Crystal & Symmetry & Case & Functional & Remark & Result \\
\hline
trigonal MgCdZn6O8 & P3m1 & neutral O vacancy (site 3 of 4), 32-site supercell & SCAN+rVV10 & - & calculated widest gap near the Fermi level 1.143 eV; calculated gap between filled and empty levels 1.143 eV \\
rhombohedral Hf2Nb2Ti3C7 & R-3m & - & mBEEF & - & density of states within about 0.4 eV of the Fermi level 0.199 states/eV per atom \\
monoclinic Ca3Zn4 & C2/m & Zn-site In (8-fold site), 1 of 20 replaced & HSE06 & - & density of states within about 0.4 eV of the Fermi level 0.546 states/eV per atom \\
monoclinic WTiSiGe3 & C2 & neutral W vacancy, 36-site supercell & r2SCAN+SOC & - & density of states within about 0.4 eV of the Fermi level 0.367 states/eV per atom \\
monoclinic In2Ga2AsSb3 & Pm & neutral As self-interstitial, 32-site supercell & LDA & doubtful & net spin moment of the cell 0.225 μB; largest spin moment on one atom 0.061 μB \\
tetragonal Sr2MgIr4Sb3 & P-4m2 & neutral Mg-on-Sb antisite defect (4-fold site), 30-site supercell & r2SCAN & - & mean outward shift of the defect site's first shell of neighbours 0.044 Å; largest shift of a host atom 0.045 Å \\
orthorhombic CdZn2Te3 & C222_1 & Zn-site Hg (site 2 of 2), 1 of 8 replaced & r2SCAN+D3(BJ) & - & substitution energy 0.7 eV \\
monoclinic Ta2S3 & P2_1/m & (110)-oriented surface, 8.6 Å slab & HSE03 & doubtful: this k-mesh is coarse for a metal & ionization energy 3.4 eV \\
Y2Au2Pb & - & thin film exposing the (100) face, ≈8-Å-thick layer & PBEsol & - & lattice constant a 7.338 Å; lattice constant b 7.947 Å; mean distance to the nearest neighbour 2.931 Å; height between the outermost atoms 6.224 Å \\
monoclinic BaAg3Sb2 & C2/m & - & PBEsol & - & volume 25 Å³/atom \\
monoclinic Hf2CoSn & P2_1/m & (100)-oriented surface, 5.4 Å slab & HSE06 & - & calculated band gap 0.0 eV \\
TiPt6Sn & P4/mmm & Pb substituting for Sn, 1 in 4 & PBEsol & - & density of states within about 0.4 eV of the Fermi level 0.451 states/eV per atom \\
Bi2Se2Te & Immm & (100) surface, 8.5 Å film & CHGNet 0.3.0 (machine-learned potential) & - & surface energy 0.2 J/m2 \\
CaAgF3 & R3c & (11-20) surface, 5.9 Å film & PBEsol & - & electron affinity 3.3 eV \\
KCl2 & C2/m & (010) surface, 10.8 Å film & PBEsol & - & electron affinity 3.9 eV \\
tetragonal Zn5S2SeTe2 & I-4m2 & - & Stillinger-Weber (force field) & - & elastic constant C44 36.25 GPa; Poisson's ratio (Hill average) 0.329; longitudinal speed of sound in a polycrystal 5.093 km/s; transverse speed of sound in a polycrystal 2.570 km/s; elastic Debye temperature 297.4 K \\
Co7Pd4Ni3 & P3m1 & - & PBEsol & - & lattice constant a 2.573 Å; lattice constant c 28.79 Å \\
La2Zn6Ge3 & P-62m & Ga substituting for Zn (7-fold site), 1 in 18 & r2SCAN+SOC & - & density of states within about 0.4 eV of the Fermi level 0.218 states/eV per atom \\
Mn2NiO8 & - & Mn-site Ru in a sheet, 1 of 6 replaced & GAM & doubtful: it includes the strain energy of another functional's geometry & substitution energy 0.8 eV \\
rhombohedral Sc2PbHfO6 & R3 & Sc-site Mn (site 2 of 2), 1 of 8 replaced & r2SCAN & doubtful & net spin moment of the cell 4 μB; largest spin moment on one atom 3.546 μB \\
trigonal RuAgCu2 & P3m1 & - & PBEsol & - & elastic constant C12 182.3 GPa; elastic constant C13 109.3 GPa; elastic constant C33 281.9 GPa; elastic constant C44 44.79 GPa; largest spin moment on one atom 0.247 μB; Poisson's ratio (Hill average) 0.358 \\
Pd2Ag2Al & I4/mmm & neutral Ag vacancy, 25-atom cell, from the pure elements & PBEsol & - & formation energy 1.1 eV \\
WSe6ICl6 & P-1 & - & r2SCAN+D3(BJ) & - & lattice constant a 6.675 Å; lattice constant b 7.412 Å; lattice constant c 8.000 Å \\
V8Sn & - & thin film exposing the (101) face, approximately 12 Å thick, {310} in cubic notation, with silicon replacing the outermost tin & r2SCAN & - & work function 3.6 eV \\